First-principles data

## fluorinated m-HfO2(-111) at a coverage of 18.3 F atoms nm⁻², C atom (bonded to O and Co; C-O 1.17 Å, C-Co 1.72 Å) of intact adsorbed dicobalt hexacarbonyl tert-butylacetylene, at a coverage of 0.76/nm²
r2SCAN ΔSCF on r2SCAN+rVV10 geometries results
remark: its lab check passed, but had no case like this; the surface is metastable, as it has a lower form; a bond of the surface opens; less sure, as electrons probably drifted into a level that the hole pulls down
C 1s BE (vs. E_vac of the adsorbate-free surface, one-point calibration to experiment): 293.27 eV

## (101) surface of α-cristobalite SiO2 with NH2 at a coverage of 4.9 nm⁻², C atom (in CHO; bonded to H and O, and to N of the surface) of reacted CO (turned into CH2NO (with NH2 from the slab, on Si)), at a coverage of 0.61/nm²
PBEsol ΔSCF on r2SCAN+rVV10 geometries results
remark: its lab check passed, but had no case like this; one of several forms of this termination; the surface is metastable, as it has a lower form; other products may be lower; less sure, as electrons probably drifted into a level that the hole pulls down
C 1s BE (vs. E_vac of the adsorbate-free surface, one-point calibration to experiment): 292.24 eV